{"compound": "gas-phase electron-impact dissociative ionization e + CH3CF=CH2 → CH2CFCH2⁺ + H + 2e", "system": "parent molecule: 2-fluoropropene", "method": "B2GP-PLYP-D3(BJ)//ωB97X-D3(BJ)", "remark": "this method's mean absolute error is over its lab check's limit", "thermochemical reaction threshold ΔE(0 K) [eV]": 12.17}